Simulation summary

Task: estimate the LAK on r2SCAN geometries result for an O atom (bonded to 2 Ga and 2 Zn; 3.39 Å from the defect) at interstitial H (charge -1; as a hydroxyl; nearest metals Ga at 2.4 Å, Zn at 2.5 Å, Zn at 2.6 Å, In at 2.7 Å and In at 2.8 Å) in amorphous InGaZnO4 (cooled at 3 K/ps) (remark: such values missed their lab check; a learned potential made the glass; metals trap two of the electrons, and in HSE06 such forms are almost never as stable as charge +1; includes a lasting rearrangement of the glass).
Answer: ¹⁷O QCC (C_Q) 2.54 MHz